First-principles data

Task: estimate the r²SCAN+rVV10 result for a Si dangling bond (backed by two Si and one Ge, a centre of the Pb family) near the interface of Si0.5Ge0.5(001)/SiO2 interface with Si0.5Ge0.5 pseudomorphically strained to Si (0.9 Å into the Si0.5Ge0.5 from interface 1, total charge 0, reaction: Si-H + H′2 → Si-H′ + HH′) (remark: one path at one site in one model; the same calculation in HSE06 missed its lab check).
Answer: energy of the initial state with respect to a lone neutral passivated site and a free H2 molecule -0.02 eV and energy of the transition state with respect to a lone neutral passivated site and a free H2 molecule 2.45 eV